The Co(Fe) defect in fcc elemental iron (space group Fm3̄m) (x_Co = 3.7%) was studied in OFR2, where its density of states within about 0.4 eV of the Fermi level equals 1.090 states/eV per atom, its spin polarisation near the Fermi level equals -60.58 %, its net spin moment of the cell equals 69.94 μB and its largest spin moment on one atom equals 2.640 μB.

Within PBEsol, the W(In) defect in antiperovskite InNSc₃ (site fraction 1/8) is found to have a density of states within about 0.4 eV of the Fermi level of 0.536 states/eV per atom.

Within PBEsol, the neutral V(O) defect (next to 4 Ni and 2 Zn) in Ni₄O₅Zn (space group C2/m) (30-atom supercell) (remark: not the ground state; doubtful: the moment doesn't fit the electron count, so bands are partly filled on this k-mesh) is found to have a density of states within about 0.4 eV of the Fermi level of 0.555 states/eV per atom, a spin polarisation near the Fermi level of 1.93 %, a net spin moment of the cell of 11.66 μB and a largest spin moment on one atom of 1.463 μB.

A neutral Pt-on-Yb antisite in YbPtSb (space group F-43m) (24-atom cell) was studied in HISS, where its density of states within about 0.4 eV of the Fermi level equals 0.596 states/eV per atom.

monostrontium ruthenate (SrRuO₃) (space group C222₁) was studied in vdW-DF, where its density of states within about 0.4 eV of the Fermi level equals 0.610 states/eV per atom.

The Ga(B) defect (6-fold site) in B₈Ru₆Ta₇ (space group P6/m) (site fraction 1/16) was studied in LDA, where its density of states within about 0.4 eV of the Fermi level equals 0.426 states/eV per atom.

Within MS-PBEl, PrAlO3 (space group Pm-3m) is found to have a density of states within about 0.4 eV of the Fermi level of 0.807 states/eV per atom, a spin polarisation near the Fermi level of 100 % and a largest spin moment on one atom of 1.895 μB.

Within PBEsol, Bi₂LiO₆Ru (space group P2₁/c) (remark: not the ground state) is found to have a density of states within about 0.4 eV of the Fermi level of 0.344 states/eV per atom, a spin polarisation near the Fermi level of -7.82 % and a largest spin moment on one atom of 1.333 μB.

Si substituting for Ti in gamma-TiAl (space group P4/mmm) (1 in 16) was studied in PBEsol, where its density of states within about 0.4 eV of the Fermi level equals 0.800 states/eV per atom.

Within HSE06, the Pb(Ge) defect (site 2 of 3) in CuGe₄Ni₃Y₂ (space group P4̄m2) (site fraction 1/12) is found to have a density of states within about 0.4 eV of the Fermi level of 0.325 states/eV per atom.

Within r2SCAN, the Ti(Hf) defect in HfInMn₄ (space group F4̄3m) (site fraction 1/4) (remark: doubtful) is found to have a density of states within about 0.4 eV of the Fermi level of 0.601 states/eV per atom, a spin polarisation near the Fermi level of -5.42 %, a net spin moment of the cell of 51.9 μB and a largest spin moment on one atom of 3.668 μB.

The Br(Se) defect (next to 2 Cu and 2 Rh) in Cu₂RhSe₄ (space group P2/m) (site fraction 1/16) was studied in GAM, where its density of states within about 0.4 eV of the Fermi level equals 0.512 states/eV per atom.

The neutral Pd(S) defect in BiPdS (space group P2₁3) (24-atom supercell) was studied in vdW-DF2, where its density of states within about 0.4 eV of the Fermi level equals 0.401 states/eV per atom.

The N(O) defect in Ba₃MgO (space group Pm3̄m) (site fraction 1/8) was studied in TM, where its density of states within about 0.4 eV of the Fermi level equals 0.955 states/eV per atom.

Cr₉Ru₄ (space group R3̄m) was studied in HISS, where its density of states within about 0.4 eV of the Fermi level equals 0.430 states/eV per atom.

The neutral V(Mo) defect (next to 1 Mo and 7 Nb) in Mo₅Nb₄ (space group P3̄m1) (36-atom supercell) was studied in r2SCAN, where its density of states within about 0.4 eV of the Fermi level equals 0.610 states/eV per atom.